Simulation summary

1. Rh5Ni (Cmmm): r2SCAN+rVV10 mean density of states in a window of roughly ±0.2 eV centred on EF 1.629 states/eV per atom
2. NaHg2LaP2 (P-3m1): DFT-LDA mean density of states in a window of roughly ±0.2 eV centred on EF 0.313 states/eV per atom
3. Hf5TaSiC3 (P3m1): MN15-L mean density of states in a window of roughly ±0.2 eV centred on EF 0.454 states/eV per atom
4. TiAl5TaMn2 (Cm): rSCAN mean density of states in a window of roughly ±0.2 eV centred on EF 0.632 states/eV per atom
5. K2ZrTaO6 (Fm-3m), +2.25% biaxial strain in the (001) plane, other dimensions held: TM mean density of states in a window of roughly ±0.2 eV centred on EF 0.549 states/eV per atom
6. SrCaFe2O4 (I4/mmm): r2SCAN meta-GGA mean density of states in a window of roughly ±0.2 eV centred on EF 0.291 states/eV per atom, DOS spin polarization near EF -67.04 %, maximum atom-resolved spin moment 3.418 Bohr magnetons
7. CdSr2RhO5 (Immm), -2.25% (001) biaxial strain, out-of-plane dimension fixed: r2SCAN meta-GGA mean density of states in a window of roughly ±0.2 eV centred on EF 0.207 states/eV per atom, total energy per atom referenced to zero strain 14.67 meV per atom, average in-plane stress (tensile positive) -7.548 GPa
8. 1T-SiTe2 (P-3m1), +1.5% uniaxial strain along [11-20]: HSE06+D3(BJ) (remark: doubtful: the k-mesh, or the interpolation on it, may be too coarse) mean density of states in a window of roughly ±0.2 eV centred on EF 0.317 states/eV per atom, average electron speed at the Fermi level 5.324 10⁵ m/s
9. Cs4PtO4 (C2/m), under biaxial strain of -1.5% in the (001) plane: r2SCAN meta-GGA mean density of states in a window of roughly ±0.2 eV centred on EF 1.169 states/eV per atom, total energy per atom referenced to zero strain 2.560 meV per atom, average in-plane stress (tensile positive) -1.113 GPa
10. Ni2Pd2Sn3 (Amm2): r2SCAN meta-GGA mean density of states in a window of roughly ±0.2 eV centred on EF 0.482 states/eV per atom
11. niobium monosulfide (P-6m2), +0.75% [1-100] uniaxial strain: HISS mean density of states in a window of roughly ±0.2 eV centred on EF 0.505 states/eV per atom, average electron speed at the Fermi level 7.172 10⁵ m/s, total energy per atom referenced to zero strain 0.672 meV per atom, σ (uniaxial, tension positive) 1.871 GPa
12. SnSi3CGe3 (P3m1): SCAN+rVV10 mean density of states in a window of roughly ±0.2 eV centred on EF 0.036 states/eV per atom
13. AgSnSb (P3m1): HSE12s mean density of states in a window of roughly ±0.2 eV centred on EF 0.360 states/eV per atom, average electron speed at the Fermi level 9.058 10⁵ m/s
14. ZrRhAl5 (P4/mmm), -2.4% (100) biaxial strain, out-of-plane dimension fixed: DFT-LDA mean density of states in a window of roughly ±0.2 eV centred on EF 0.315 states/eV per atom, total energy per atom referenced to zero strain 20.41 meV per atom, average in-plane stress (tensile positive) -8.699 GPa
15. Mn3Ir (Pm-3n): GGA-PBEsol (remark: not the ground state) mean density of states in a window of roughly ±0.2 eV centred on EF 1.318 states/eV per atom, DOS spin polarization near EF 7.05 %, maximum atom-resolved spin moment 1.047 Bohr magnetons; vs experimental value: Mn3Ir (phase not stated): ordered moment = 2.6 μB (for Mn)
16. tantalum diselenide (R-3m), +1.6% [1-100] uniaxial strain: vdW-DF2 mean density of states in a window of roughly ±0.2 eV centred on EF 0.745 states/eV per atom, average electron speed at the Fermi level 3.690 10⁵ m/s, total energy per atom referenced to zero strain 1.772 meV per atom, σ (uniaxial, tension positive) 1.367 GPa
17. BaSc2FeO6 (R-3), +2.25% [0001]/[1-100] shear strain: DFT-LDA mean density of states in a window of roughly ±0.2 eV centred on EF 0.548 states/eV per atom, DOS spin polarization near EF -100 %, maximum atom-resolved spin moment 1.700 Bohr magnetons
18. Ca2NiAu3Ga4 (P-4m2): rVV10 mean density of states in a window of roughly ±0.2 eV centred on EF 0.466 states/eV per atom
19. AgPtCuAl5 (P4mm), +1.5% [001] uniaxial strain: WC mean density of states in a window of roughly ±0.2 eV centred on EF 0.294 states/eV per atom
20. Ga2STe2 (R-3m): GAM mean density of states in a window of roughly ±0.2 eV centred on EF 0.372 states/eV per atom
21. Nb6MnMg (Pm-3): r2SCAN+SOC (remark: doubtful) mean density of states in a window of roughly ±0.2 eV centred on EF 0.714 states/eV per atom
22. BaHfSe3 (P6_3/mmc), with the lattice vectors of BaTiSe3: optPBE-vdW (remark: doubtful) mean density of states in a window of roughly ±0.2 eV centred on EF 0.239 states/eV per atom
23. delta-Pd2Al3 (P-3m1), +3.38% shear strain between [0001] and [11-20]: HSE06 hybrid DFT mean density of states in a window of roughly ±0.2 eV centred on EF 0.197 states/eV per atom
24. CdCu2ZnO4 (Cmmm): DFT-LDA mean density of states in a window of roughly ±0.2 eV centred on EF 0.416 states/eV per atom